Computed values

crystal  symmetry  case  method  result
lanthanum manganese vanadium oxide (LaMn3V4O12)  Im-3, No. 204  -  r2SCAN+U  volume per atom 10 Å³ per atom
platinum iridium oxide (Pt2IrO6)  P-31m, No. 162  -  HSE06  calculated bandgap energy 1.6 eV
BaB2C4  Ama2, No. 40  -  r2SCAN  shear modulus G 65 GPa; elastic modulus (E) 166 GPa
palladium carbide (Pd3C2)  C2/m, No. 12  -  r2SCAN  volume per atom 13 Å³ per atom
corundum-type Co2O3  -  -  the RPA on the bulk modulus (on r2SCAN's orbitals)  B_RPA 258 GPa
Pt2O3  P2/m  -  r2SCAN  heat of formation -0.5 eV per atom
Ti8Ni2CaNaN12  C2/m, No. 12  double counting: fixed, bands: pbesol, kelvin: 600  PBEsol+DMFT at 600 K with a fixed double counting  smaller of the magnetic-ion shares of the valence and conduction band edge states in DMFT, taken as 0 when no gap exists or a wide band sets it 0.00 %
sodium nickel aluminum oxide (Na9Ni7Al12O36)  C2/m, No. 12  -  r2SCAN  density ρ 3.82 g cm⁻³; decomposition energy ΔE_d (compound minus competing phases) 50 meV atom⁻¹; cohesive energy 5.18 eV per atom